First-principles data

Formula, Symmetry, Case, Theory, Volumetric mass density [g/cc], avg. NN distance rNN [Å], Unit-cell parameter a [Å], Cell length c [Å], Average distance d_avg from Sn to the 8 nearest atoms [Å], Average distance d_avg from Au to the 8 nearest atoms [Å], experimental value
AuSn, #191, 3/3 SL, r²SCAN, 11.36, 2.779, 3.055, 17.13, 3.039, 2.972, "AuSn (δ, P63/mmc): density = 11700 kg/m³, or 11.7 g/cm³"